{"formula": "ordered Mg0.5Cd0.5Se0.5Te0.5", "sg": "Cc", "case": "neutral interstitial Xe atom, relative to the pure elements, supercell of 32 atoms", "xc": "MS-B86bl", "remark": "doubtful: it includes the strain energy of another functional's geometry", "formation energy [eV]": 3.7}
{"formula": "AgNiTi4", "sg": "P4/mmm", "xc": "EAM (force field)", "bulk modulus [GPa]": 105}
{"formula": "CoRuTi2Si2", "sg": "Pmn2_1", "case": "(100)-oriented surface, 7.6 Å slab", "xc": "BEEF-vdW", "work function [eV]": 4.6}
{"formula": "Ba2Zn6Sn3", "sg": "P31m", "case": "Cs substituting for Ba, 1 in 6", "xc": "GGA-PBEsol", "density of states within about 0.4 eV of the Fermi level [states/eV per atom]": 0.297}
{"formula": "Ni2Ru3Mo", "sg": "Amm2", "case": "(010)-oriented surface, 4.0 Å slab", "xc": "GGA-PBEsol", "work function [eV]": 4.5}
{"formula": "NaFeO2", "sg": "Pc", "case": "F substituting for O (site 2 of 2), 1 in 16", "xc": "HSE", "remark": "doubtful: the result may have an error that comes from the set-up or the analysis", "mean distance from the doped site to its 2 nearest neighbours [Å]": 2.076}
{"formula": "ordered CuBSTe0.5Se0.5", "sg": "C2", "xc": "HSE03+SOC", "longitudinal speed of sound in a polycrystal [km/s]": 5.478, "transverse speed of sound in a polycrystal [km/s]": 3.073, "elastic Debye temperature [K]": 398.9}
{"formula": "V2Sc", "sg": "I4/mmm", "xc": "rev-vdW-DF2", "remark": "doubtful: it includes the strain energy of another functional's geometry", "formation energy [eV/atom]": 0.1}